Simulation summary

We ran ωB97X-D3(BJ) on the oxidative addition Pt(CH<sub>2</sub>CHCH<sub>2</sub>)<sub>2</sub>(g) + H<sub>2</sub>O(g) → PtH(CH<sub>2</sub>CHCH<sub>2</sub>)<sub>2</sub>(OH)(g) (remark: the path may end in a higher isomer of the product) and found that its ΔS<sub>r</sub>(T = 298 K, P = 1 bar) is -152.8 J/(mol K) and its zero-point energy correction to the reaction enthalpy is 8.4 kJ mol⁻¹.
We ran ωB97X-D3(BJ) on B(CH<sub>3</sub>)<sub>3</sub> + NH<sub>2</sub> → B(CH<sub>2</sub>)(CH<sub>3</sub>)<sub>2</sub> + NH<sub>3</sub> (abstraction, gas phase) and found that its ΔS<sub>r</sub>(T = 298 K, P = 1 bar) is 5.8 J/(mol K) and its zero-point energy correction to the reaction enthalpy is 7.8 kJ mol⁻¹.
When GaF3 + (CH3)2NNH2 → Ga(CH3N(CH3)NH)F2 + HF (protonolysis, gas phase) is calculated with ωB97X-D3(BJ), the ΔS<sub>r</sub>(T = 298 K, P = 1 bar) is -18.6 J/(mol K) and the zero-point energy correction to the reaction enthalpy is -9.3 kJ mol⁻¹.
We ran ωB97X-D3(BJ) on the gas-phase ligand exchange Rh(MeCp)(chd) + Al(CH3)3 → Rh(CH3)(chd) + Al(MeCp)(CH3)2 (chd: 1,3-cyclohexadiene) and found that its ΔS<sub>r</sub>(T = 298 K, P = 1 bar) is 21.4 J/(mol K) and its zero-point energy correction to the reaction enthalpy is -1.4 kJ mol⁻¹.
When the gas-phase reaction WOF<sub>4</sub> + CH<sub>3</sub>SH → WO(CH<sub>3</sub>S)F<sub>3</sub> + HF is calculated with ωB97X-D3(BJ), the ΔS<sub>r</sub>(T = 298 K, P = 1 bar) is -9.4 J/(mol K) and the zero-point energy correction to the reaction enthalpy is 0.3 kJ mol⁻¹.
When the gas-phase reaction Mg(OtBu)2 + NH3 → Mg(NH2)(OtBu) + tBuOH is calculated with PBE0-D3(BJ) (remark: not checked against measurements), the reaction entropy change at 298 K, 1 bar is 46 J/(mol K).
When the gas-phase reaction HfCl4 + SiH3NHSiH3 → Hf(N(SiH3)2)Cl3 + HCl (second reactant: a molecular model of an imide bridge; surface modeled: silicon nitride) is calculated with ωB97X-D3(BJ), the ΔS<sub>r</sub>(T = 298 K, P = 1 bar) is -21.4 J/(mol K).
We ran ωB97X-D3(BJ) on the gas-phase protolysis Rh(EtCp)(chd) + HBr → Rh(chd)Br + EtCpH (EtCpH: 1-ethylcyclopentadiene, chd: 1,3-cyclohexadiene) and found that its ΔS<sub>r</sub>(T = 298 K, P = 1 bar) is 53.1 J/(mol K) and its zero-point energy correction to the reaction enthalpy is 8.8 kJ mol⁻¹.
We ran ωB97X-D3(BJ) on the gas-phase reaction VOCl<sub>3</sub> + N<sub>2</sub>H<sub>4</sub> → VO(NH<sub>2</sub>NH)Cl<sub>2</sub> + HCl and found that its ΔS<sub>r</sub>(T = 298 K, P = 1 bar) is -18.7 J/(mol K) and its zero-point energy correction to the reaction enthalpy is -9.5 kJ mol⁻¹.
When the gas-phase protolysis Rh(CH2CHCHCH2)Cp + HBr → Rh(CH2CHCHCH2)Br + CpH is calculated with ωB97X-D3(BJ), the ΔS<sub>r</sub>(T = 298 K, P = 1 bar) is 42.7 J/(mol K) and the zero-point energy correction to the reaction enthalpy is 7.7 kJ mol⁻¹.
We ran ωB97X-D3(BJ) on the bimolecular gas-phase exchange MoH<sub>2</sub>(O)Cl<sub>2</sub> + BH<sub>3</sub> → MoH<sub>3</sub>(O)Cl + BH<sub>2</sub>Cl and found that its ΔS<sub>r</sub>(T = 298 K, P = 1 bar) is 15.5 J/(mol K) and its zero-point energy correction to the reaction enthalpy is 1.8 kJ mol⁻¹.
We ran ωB97X-D3(BJ) on the bimolecular gas-phase exchange Hf(CH<sub>3</sub>O)<sub>4</sub> + Zn(C<sub>2</sub>H<sub>5</sub>)<sub>2</sub> → Hf(C<sub>2</sub>H<sub>5</sub>)(CH<sub>3</sub>O)<sub>3</sub> + Zn(C<sub>2</sub>H<sub>5</sub>)(CH<sub>3</sub>O) and found that its ΔS<sub>r</sub>(T = 298 K, P = 1 bar) is 25.7 J/(mol K) and its zero-point energy correction to the reaction enthalpy is -1.1 kJ mol⁻¹.